First-principles data

According to rev-vdW-DF2, an adlayer of NH on Rh(111) (1.01 nm² cell) has a work function at an adsorbate density of 15.9 nm⁻² of 1.84 eV and a mean Bader charge per adsorbate at 15.9 per nm² of -0.53 e. According to LAK on r²SCAN geometries, SnO2 (P42/mnm) with Nb on 4.17% of the Sn sites (1.1×10²¹ cm⁻³) (periodic array of neutral dopants, at the undoped r2SCAN lattice, no spin-orbit coupling) (remark: not checked against measurements; dopant states pin the Fermi level, so the carrier count is an estimate) has a mean energy of the second-lowest majority-spin Nb d level in the conduction band (above the valence band edge) of 4.29 eV, a bottom of the second-lowest majority-spin Nb d level in the conduction band (above the valence band edge) of 4.06 eV, a top of the second-lowest majority-spin Nb d level in the conduction band (above the valence band edge) of 4.43 eV, a filling of the second-lowest majority-spin Nb d level in the conduction band of 0.0 % and a share on Nb of the second-lowest majority-spin Nb d level in the conduction band of 72 %. According to ωB97M-V without VV10//ωB97X-D3(BJ), gaseous WBr2 (name: tungsten dibromide) (remark: not checked against measurements) has an orientationally averaged static electronic polarizability of 13.3 Å³. According to r²SCAN+rVV10, the reaction O-H* + WF6 → O-WF5* + HF (first ligand exchange) on hydroxylated monoclinic ZrO2(-111), with 4.5 bridging OH per nm² (1.33 nm² supercell) (remark: other bonds change too) has a zero-point correction to the activation barrier (from the start of the path) of -0.11 eV, a ZPE contribution to the barrier height measured from the separated reactants of -0.05 eV and a zero-point energy correction to the reaction energy (separated reactants to separated products) of -0.06 eV. According to PBE0-D3(BJ)/SMD//B3LYP-D4, the acidic hydrolysis of SiH(SiH3)2–Br (a cluster model for Si after halogen-based etching) at its Si–Br bond by H3O⁺ in water (plus 3 explicit H2O, etchant conc. 1 M, proceeding associatively) (remark: this method missed its lab check; probably too high, as the hydronium must stay beside the bond) has a Gibbs energy of activation at 25 °C taken as the largest increase from the reactants or any preceding minimum of 56.9 kJ/mol and a lg(k/s⁻¹) per bond from Eyring theory at 25 °C and c(etchant) = 1 mol/L of 2.8. At the r²SCAN+rVV10 level, ferroelectric orthorhombic (Pca2_1) HfO2(001) sandwiched between short-circuited Ni-terminated NiSi2(001) electrodes (8-cation-plane slab, NiSi2 in the fluorite structure epitaxially strained to the slab, atomically abrupt contacts, no domain walls, zero of polarization at cubic fluorite) (remark: not checked against measurements; the electrode is strained by up to 6.7%) shows an out-of-plane electric field Ez inside the film (negative if antiparallel to P) of 0.6 MV/cm. At the rev-vdW-DF2 level, HCO(ads) → CH(ads) + O(ads) on the Ir(211) surface shows a length of the breaking C-O bond in the transition state of 1.83 Å, a ν‡ (magnitude of the imaginary frequency, fixed slab) of 542 cm^-1, a net adsorbate charge at the transition state from Bader analysis of -0.82 e and a ZPE correction to the forward barrier of -0.05 eV. According to ωB97M-V//ωB97X-D3(BJ), the gas-phase silylation reaction NbF5 + Si2Cl6 → Nb(SiCl3)F4 + SiCl3F (remark: not checked against measurements) has an enthalpy barrier at 298 K with respect to the free reactants on the singlet potential energy surface of 118.0 kJ/mol.